First-principles data

MACE-MPA-0 (machine-learned potential) gives tetragonal Pb2ZrTiO6 [P4/mmm, #123] a bulk modulus B0 of 166 GPa. In the lab, PbZr0.5Ti0.5O3 (alloy) shows a bulk modulus of 76 GPa (ceramic, sample possibly porous).
PET-OMat-S (machine-learned potential) predicts that Lu2NiSi3 [P-6m2] has a bulk modulus B0 of 99 GPa.
SevenNet-l3i5 (machine-learned potential) predicts that RuMnO4 [Pmmm] has a bulk modulus B0 of 165 GPa.
PET-OMat-S (machine-learned potential) gives tetragonal Ba2CoZnS4 [P4/mmm, #123] a bulk modulus B0 of 34 GPa.
PET-OMat-S (machine-learned potential) predicts that Sn2CGe [P-4m2] has a bulk modulus B0 of 66 GPa.
PET-OMat-S (machine-learned potential) gives monoclinic Si [C2/m, #12] a bulk modulus B0 of 79 GPa. As measured, Si (diamond, Fd-3m) has a bulk modulus of 97.9 GPa (isothermal).
r2SCAN predicts that cubic ZrNF [F-43m, #216] has a bulk modulus B0 of 218 GPa.
rigid-ion Morse (force field) gives monoclinic Sn2Si3O10 [C2, #5] a bulk modulus B0 of 50 GPa.